Simulation summary

Within DFT (r2SCAN), Ag2MgSiS4 in I-42m, no. 121 (lattice fixed to that of MgAg2GeS4) is found to have a calculated bandgap of 1.9 eV.
Within DD-r2SCANH, the magnesium zinc selenide MgZnSe2 in Pmma, no. 51 is found to have a calculated bandgap of 3.1 eV.